First-principles data

Q: What does r2SCAN meta-GGA give for SrRuOsO6 [P312, No. 149] (remark: doubtful)?
A: The largest local magnetic moment (spin contribution) is 1.460 Bohr magnetons.

Q: What does r²SCAN+D3(BJ)-ATM give for a (10-10)-oriented surface of MgSc2SnO6 [P-3m1, No. 164] (5.8 Å thin film)?
A: The electron affinity (EA) is 3.75 eV.

Task: estimate the r²SCAN+rVV10 result for a (11-20)-oriented surface of Ta3Ru4Al [R-3m, No. 166] (4.4 Å thin film).
Answer: density of states within about 0.2 eV of the Fermi energy 0.635 states/eV per atom

Q: What does MACE-MPA-0 (machine-learned potential) give for V substituting for Mo (8-fold site) in Nb3WMo2Co7 [R3m] (1 in 8)?
A: The ΔE_sub is -0.08 eV.

Q: What does HSE06 hybrid DFT give for TiNb2Mo2Co [I4/mmm]?
A: The cell volume per atom is 15.4 Å³ per atom.

Q: What does DFT-LDA give for a (110)-oriented surface of LiTiFePt [F-43m, No. 216] (4.2 Å thin film) (remark: doubtful)?
A: The net spin moment is 0.33 μB per atom.

Q: What does HSE06 hybrid DFT give for a (100)-oriented surface of SrCaHgP2 [Cmc2_1, No. 36] (8.5 Å thin film)?
A: The VBM depth below vacuum is 4.21 eV.

Q: What does r2SCAN meta-GGA give for NiAs-type NbS [P63/mmc]?
A: The heat of formation is -1.09 eV atom⁻¹.

Task: estimate the vdW-DF result for a C_i (q = 0) center in NiC2N2S2 [C2/m, No. 12] (simulation box of 42 atoms).
Answer: net spin magnetisation per cell 10 Bohr magnetons and largest local magnetic moment (spin contribution) 1.334 Bohr magnetons

Task: estimate the DFT (PBEsol) result for CaLa4N4 [I4/m, No. 87].
Answer: cell volume per atom 19.7 Å³ per atom

Q: What does PET-OMat-S (machine-learned potential) give for Rb4Al3InGa2 [Imm2, No. 44]?
A: The cell volume per atom is 33.1 Å³ per atom.

Task: estimate the r²SCAN+rVV10 result for a Va_Hg (q = 0) center in a sheet of mercuric iodide (simulation box of 24 atoms) (remark: doubtful).
Answer: VBM depth below vacuum 6.41 eV

Q: What does r2SCAN meta-GGA give for MoPt6Ni5 [Cmmm, No. 65]?
A: The density of states within about 0.4 eV of the Fermi energy is 0.955 states/eV per atom, the DOS spin polarization near E_F is -43.79 % and the largest local magnetic moment (spin contribution) is 0.888 Bohr magnetons.

Task: estimate the SevenNet-l3i5 (machine-learned potential) result for Zr3Nb2TaGe4 [P2/m, No. 10].
Answer: VRH shear modulus G 58.05 GPa, E_Hill 154.2 GPa, ω_max(Γ) of the simulation cell 268.2 cm^-1, energy of mixing ΔE_mix (reference states: Zr5TaGe4 and Nb5TaGe4, both in space group P4/m) 5.808 meV atom⁻¹, ν_H 0.328 and longitudinal sound speed in the polycrystalline material 5.190 km/s

Q: What does HSE06 hybrid DFT give for a (11-20)-oriented surface of KTlI2 [R-3m, No. 166] (9.8 Å thin film)?
A: The average distance from each atom to its closest neighbor is 3.379 Å, the distance between the top and bottom atomic planes of the slab is 7.471 Å and the minimum atomic pair distance r_min is 3.336 Å.

Task: estimate the DFT (PBEsol) result for TiV3N4 [Pm-3m, No. 221].
Answer: K_0 332 GPa

Q: What does MACE-MPA-0 (machine-learned potential) give for a neutral B-on-P antisite (site 4 of 4) in B3P2Sb [P3m1] (48-atom cell, from the pure elements)?
A: The formation energy is 2.24 eV.

Q: What does HSE06 hybrid DFT give for a (11-20)-oriented surface of Ti2InN [R3m, No. 160] (9.1 Å thin film) (remark: doubtful: it includes the strain energy of another functional's geometry)?
A: The E_surf is 1.82 J/m^2.

Task: estimate the HSE06 hybrid DFT result for an I_Br center (next to 1 Li) in LiSnBr3 [P-1, No. 2] (1-in-18 replacement).
Answer: theoretical widest gap in the density of states around E_F 3.310 eV and theoretical highest occupied to lowest unoccupied eigenvalue gap 3.310 eV

Q: What does r2SCAN meta-GGA give for a Te_S (q = 0) center in Pb6S2Se3Te [P-3m1, No. 164] (relative to the pure elements, supercell of 48 atoms)?
A: The formation energy is 0.59 eV.

Task: estimate the r2SCAN meta-GGA result for the (11-20) surface of Zr4C2SbS [P-6m2] (6.8 Å film).
Answer: E_surf 1.98 J/m^2

Q: What does PET-OMat-S (machine-learned potential) give for a P_S center (site 3 of 4) in Hf3NbS8 [P-3m1, No. 164] (1-in-24 replacement) (remark: doubtful: it includes the strain energy of another functional's geometry)?
A: The ΔE_sub is 2.64 eV.

Q: What does DFT (PBEsol) give for a (11-20)-oriented surface of TaNbW4 [P-3m1, No. 164] (9.0 Å thin film)?
A: The electron work function is 4.72 eV.

Task: estimate the r2SCAN meta-GGA result for a neutral Ga vacancy in Na2Ga2SSe3 [C2] (48-atom cell, from the pure elements) (remark: doubtful: it includes the strain energy of another functional's geometry).
Answer: formation energy 4.04 eV